DFT results

Q: What does r2SCAN ΔSCF on r2SCAN+rVV10 geometries give for a surface O atom (bonded to H and Si, and to Zr of the adsorbate; donating an H bond to O; 1.3 Å below the adsorbate-free surface's top heavy atom; one of 2 alike) beside intact adsorbed ZrCl4 on SiO2 (amorphous, 4.1 surface OH per nm²) (coverage 0.69 per nm²) (remark: its lab check passed, but had no case like this; one small patch, and a learned potential made the glass; the surface is metastable, as it has a lower form)?
A: The O 1s XPS binding energy referred to the vacuum level of the surface before adsorption and calibrated to a single measured peak is 538.95 eV, the binding energy offset of the oxygen 1s photoemission peak from the substrate's own peak is 0.75 eV, the O 1s initial-state shift vs. the substrate line is 0.75 eV and the O 1s core-level shift from the substrate line (final-state part only) is 0.00 eV.

Q: What does r2SCAN ΔSCF on r2SCAN+rVV10 geometries give for a surface O atom (bonded to H, and to C of the adsorbate; donating an H bond to O; 1.1 Å below the adsorbate-free surface's top heavy atom) beside reacted HCHO (turned into CH3O2 (with OH from the slab, on Al)) on Al2O3 (amorphous, 7.2 surface OH per nm²) (coverage 0.90 per nm²) (remark: one small patch, and a learned potential made the glass; the surface is metastable, as it has a lower form; other products may be lower)?
A: The O 1s XPS binding energy referred to the vacuum level of the surface before adsorption and calibrated to a single measured peak is 537.69 eV, the binding energy offset of the oxygen 1s photoemission peak from the substrate's own peak is 1.66 eV, the O 1s initial-state shift vs. the substrate line is 1.04 eV and the O 1s core-level shift from the substrate line (final-state part only) is 0.62 eV.